DFT results

GaCd2CuSe4 (space group I-4), (110) in-plane biaxial strain of -1.2% by DFT-HSE06 (remark: without LO-TO splitting) → maximum zone-center phonon frequency (no LO-TO splitting) 249 cm⁻¹
TiAl2MgO6 (space group R3), uniaxial strain ε = -1.2% along [0001] by DFT-r2SCAN (remark: without LO-TO splitting) → maximum zone-center phonon frequency (no LO-TO splitting) 735 cm⁻¹
Mo5Lu (space group P4/mmm), uniaxial strain ε = +0.5% along [100] by PET-OMAD-S (machine-learned potential) (remark: without LO-TO splitting) → maximum zone-center phonon frequency (no LO-TO splitting) 251 cm⁻¹
ZnTeO4 (space group P2/c), (010) in-plane biaxial strain of +1.2% by MACE-MPA-0 (machine-learned potential) (remark: without LO-TO splitting) → maximum zone-center phonon frequency (no LO-TO splitting) 681 cm⁻¹